Compound, Symmetry, Theory, Volume [A^3/atom]
tetragonal copper nickel oxide CuNi3O4, I4/mmm, r²SCAN+U, 9.2